Computed values

Ti(CH3CH(CH3)OH)(CH3CH(CH3)O)2(NH) adsorbed on N/Ti-terminated TiN(100) | rev-vdW-DF2 | net Bader charge on the adsorbate -0.56 e | work function change on adsorption (one adsorbate per 1.34 nm²) -0.73 eV | highest harmonic wavenumber of the adsorbate 3433 cm-1
Zn_i in amorphous Al₂O₃, Fermi level at mid-gap | HSE06 on r²SCAN geometries (remark: not checked against measurements; a learned potential made the glass) | most stable charge state 2 e
rhombohedral BaTiO3 (R3m), interstitial Ar | HSE06 (remark: the carriers may be the host's own; a lower state may be missing; the guest may have taken a host atom's site; a charge may not be stable; this method missed its lab check on levels) | zero phonon line (electron capture at charge +3) 3.44 eV | relaxation energy (electron capture at charge +3) 1.21 eV | mean phonon energy (electron capture at charge +3) 110 meV | classical barrier to nonradiative capture (electron capture at charge +3) 1.02 eV | emission peak if radiative (electron capture at charge +3) 2.23 eV | emission width at 300 K (electron capture at charge +3) 0.87 eV
amorphous SiO₂ with 4.1 OH/nm², reaction [C4H12NSi]* + Mo(PhEt)2 → [C4H12NSi]Mo(PhEt)* + PhEt (Mo(PhEt)2 = bis(ethylbenzene)molybdenum) at a full inhibitor layer of bis(dimethylamino)dimethylsilane (bound by SiMe2(NMe2)2 + H* → SiC4H12N* + C2H7N; 2.1 per nm²), 1.45 nm² cell | rev-vdW-DF2//r²SCAN+rVV10 (remark: not checked against measurements; from a constrained structure, not a true saddle; one patch of a glass that a learned potential made; the slab has a lower form) | transition-state energy (relative to the separated reactants) 1.33 eV | activation barrier (from the adsorbed state) 1.94 eV
hexagonal MoP (molybdenum phosphide) (P6̄m2, No. 187), unsupported 0.8-nm-thick nanosheet with (0001) faces, made, 5 atomic layers, both faces Mo-terminated, with 5.5 H atoms/nm² adsorbed in an ordered layer on the top face, 300 K, current along [1-100] | RPBE on rescaled r²SCAN geometries (remark: not checked against measurements; functionals differ widely on its moments) | ballistic conductance per width 8.29 G₀/nm | ballistic conductance per cross-sectional area 0.803 ×10¹⁵ S/m² | ratio to the bulk's ballistic conductance per area 1.34 | ratio to the bulk's conductivity (at the same constant relaxation time) 0.543 | ratio to the clean film's ballistic conductance (along the same crystal direction) 0.811
MoO₂Br₂ + SiH₂Cl₂ → MoO₂BrCl + SiH₂BrCl (gas-phase ligand exchange) | transition-state theory with Eckart tunneling on PBE0-D3(BJ)//ωB97X-D3(BJ) (remark: not checked against measurements) | log10 of the rate constant in cm³ molecule⁻¹ s⁻¹ (100 °C, high-pressure limit) -29.1 | log10 of the rate constant in cm³ molecule⁻¹ s⁻¹ (200 °C, high-pressure limit) -26.1 | log10 of the rate constant in cm³ molecule⁻¹ s⁻¹ (300 °C, high-pressure limit) -24.2 | log10 of the rate constant in cm³ molecule⁻¹ s⁻¹ (400 °C, high-pressure limit) -22.8
Cu(111) (clean surface), tetrakis(dimethylamido)hafnium adsorbed on a full inhibitor layer of pyrrole (bound by pyrrole → C4H4N* + ½ H2; 4.0 per nm²), less one molecule per cell,, 1.48 nm² cell | transition-state theory on rev-vdW-DF2//r²SCAN+rVV10 (remark: not checked against measurements; the inhibitors move aside, over an unknown barrier; with estimated vibrations) | log10 of the rate constant of molecular desorption in s⁻¹ (150 °C) 12.2
m-HfO₂(001) with 7.6 bridging OH nm⁻², after Br substitution of 3.8 OH nm⁻², 1.05 nm² cell | rev-vdW-DF2//r²SCAN+rVV10 | shift of the vacuum level from the unmodified surface (against the potential deep in the slab) 1.00 eV
transition state of the gas-phase reaction MoCp2 + Si(NH2)4 → MoH(NHSi(NH2)3)Cp2, triplet path; second reactant: a molecular model of an amino group; surface modeled: silicon nitride | ωB97X-D3(BJ) | magnitude of the imaginary frequency 1327 cm-1 | total Hirshfeld charge on the first reactant's atoms 0.10 e | net spin population on the first reactant's atoms 1.82
polar orthorhombic Hf₀.₅Zr₀.₅O₂ (space group 29) with cation-site Cd at 3.12% and compensating O vacancies on 1.56% of the O sublattice, stress-free, one quasi-random Zr16Hf15CdO63 cell, single domain, axis 1 the long one and 3 along the polarization as counted from fluorite | r2SCAN (remark: not checked against measurements) | elastic constant C11 358 GPa | elastic constant C22 384 GPa | elastic constant C33 386 GPa | elastic constant C23 129 GPa | elastic constant C13 111 GPa | elastic constant C12 140 GPa
gas-phase ion-pair formation e⁻ + AlH2(NEt2) → AlH(NEt2)⁺ + H⁻ + e⁻ | B2GP-PLYP-D3(BJ)//ωB97X-D3(BJ) (remark: not checked against measurements) | thermochemical threshold energy at 0 K 9.13 eV
aqueous species NbF₆⁻, octahedral, singlet | ωB97M-V/SMD//B3LYP-D4 with no outer waters | intrinsic atomic orbital charge on Nb 2.18 e | mean intrinsic atomic orbital charge per F ligand -0.53 e
B1 ZrN, N-vacancy-assisted migration of N-site As, path: the lowest for long-range travel | PBEsol (remark: not checked against measurements) | migration barrier 3.57 eV
gas-phase reaction Sb(NHMe)3 → Sb(NHMe)2 + NHMe | PBE0-D3(BJ) | Sb-N distance to the leaving ligand in the reactant 2.032 Å | total Wiberg-Mayer bond order to the leaving ligand 0.83 | relaxed force constant of the bond that breaks 256 N/m | Bader charge on the leaving ligand in the reactant -0.52 e | electronic dissociation energy to unrelaxed fragments 280 kJ/mol
F adsorbed on Al/Ir-terminated IrAl(110), 2.0 F atoms/nm², most stable site | rev-vdW-DF2 (remark: this method missed its lab check on pure metals; has an imaginary mode, so a lower structure may lie near) | adsorption energy (F taken from gaseous HF minus ½ H2, negative if exothermic) -0.76 eV
a-In–Ga–Zn–O with cation ratio In:Ga:Zn = 1:3:2, In atom (neighbours O at 2.07, 2.12, 2.14, 2.19 and 2.33 Å; nearest metal Ga at 3.00 Å; 2.27 Å from the defect) at an O vacancy (charge +1; the missing O was bonded to 2 In and 2 Zn; nearest metals In at 1.9 Å, In at 2.3 Å, Zn at 2.3 Å, Zn at 2.4 Å and Zn at 3.4 Å) | LAK on r²SCAN geometries (remark: a learned potential made the glass; this form is never the stable one in HSE06) | net s spin on the atom (in its PAW sphere) 0.007 electrons | net p spin on the atom (in its PAW sphere) -0.001 electrons | net d spin on the atom (in its PAW sphere) 0.001 electrons
monoclinic InGaZnO₄ (indium gallium zinc oxide) (P2/m, No. 10), Os(Ga), with its cations ordered, net spin 2 μB at charge +3 and 1 μB at charge +2 | DD-r²SCAN (remark: such values missed their lab check) | relaxation energy (charge +3, from the geometry of charge +2) 0.99 eV | Huang Rhys factor (charge +3, from the geometry of charge +2) 26 | effective phonon energy (charge +3, along the +3/+2 configuration coordinate) 32 meV | relaxation energy (charge +2, from the geometry of charge +3) 0.98 eV | Huang Rhys factor (charge +2, from the geometry of charge +3) 26 | effective phonon energy (charge +2, along the +3/+2 configuration coordinate) 33 meV
aqueous reaction H3PO4 + H6O5Si3 (SMILES O[Si]1(O)O[SiH2]O[SiH2]O1) → Si(OH)2(OP(O)(OH)2)(OSiH2OSiH2OH), undissociated molecules at 1 mol/L in pure water, no explicit solvent | r²SCAN-D4/SMD//B3LYP-D4 (remark: checked against only a few measurements) | Gibbs energy of reaction at 25 °C 8.9 kJ/mol
tetragonal Pt-Cu-In compound Pt₂CuIn (P4/mmm, No. 123) | r²SCAN with spin–orbit coupling (remark: not checked against measurements) | product ρλ of resistivity and mean free path (constant mean free path, along a) 19.2 ×10⁻¹⁶ Ω m² | product ρλ of resistivity and mean free path (constant mean free path, along c) 11.7 ×10⁻¹⁶ Ω m² | product ρλ of resistivity and mean free path (constant mean free path, averaged over directions) 15.8 ×10⁻¹⁶ Ω m²
the aqueous cleavage of the Ge-Sn bond of GeF3-SnH3 (a cluster model of GeSn) by F⁻, 3 further explicit waters, etchant at 1 mol/L, associative path | ωB97M-V/SMD//B3LYP-D4 (remark: this method missed its lab check) | Gibbs energy of the fourth transition state relative to the separated reactants (Ge-O forms, 25 °C) 116.4 kJ/mol | Gibbs energy of the fourth intermediate relative to the separated reactants (with the bond broken and a new group on the center, 25 °C) 78.6 kJ/mol | Gibbs energy of the fifth transition state relative to the separated reactants (2 H transfers, 25 °C) 101.0 kJ/mol | Gibbs energy of the product complex relative to the separated reactants (25 °C) -3.0 kJ/mol
gas-phase reaction SiMe3(OSiH3) → SiMe2(OSiH3) + Me | a collision-limit estimate on ωB97M-V//PBE0-D3(BJ) (remark: not checked against measurements) | log10 of an upper bound on the high-pressure rate constant in s⁻¹ (200 °C) -25.5 | log10 of an upper bound on the high-pressure rate constant in s⁻¹ (300 °C) -17.8 | log10 of an upper bound on the high-pressure rate constant in s⁻¹ (400 °C) -12.3
free-standing (001) slab of polar orthorhombic (Pca21) ZrO₂ with 6 cation layers, polar axis c, with 4 H2O taken up on each face per 27 Å² cell, faces named by its polarization as cut | r²SCAN+rVV10 (remark: not checked against measurements; the film left that phase as it relaxed, and what it became depends on the search) | spacing between cation layers 1 and 2 (counted from the polarization's positive face) 2.769 Å | spacing between cation layers 2 and 3 (counted from the polarization's positive face) 2.366 Å | spacing between cation layers 3 and 4 (counted from the polarization's positive face) 2.808 Å | spacing between cation layers 4 and 5 (counted from the polarization's positive face) 2.363 Å | spacing between cation layers 5 and 6 (counted from the polarization's positive face) 2.780 Å
CH₃C(CH₃)O(a) → CH₃CCH₃(a) + O(a) on the Al-terminated (110) face of Al₃Ti | harmonic transition-state theory on r²SCAN+rVV10//rev-vdW-DF2 (remark: the same calculation in rev-vdW-DF2 missed its lab check on barriers) | log10 of the forward rate constant in s⁻¹ (200 °C) 11.8 | log10 of the forward rate constant in s⁻¹ (300 °C) 12.2 | log10 of the forward rate constant in s⁻¹ (400 °C) 12.4 | log10 of the backward rate constant in s⁻¹ (300 °C, per site at unit coverages) 1.0 | log10 of the reaction probability per collision from the gas (300 °C) 0.0
tetragonal Zr₂Si (zirconium silicide) (I4/mcm, No. 140), Nᵢ | PBEsol + defect scattering theory (remark: not checked against measurements) | residual resistivity in the dilute limit (averaged over directions) 45.7 μΩ cm per at.%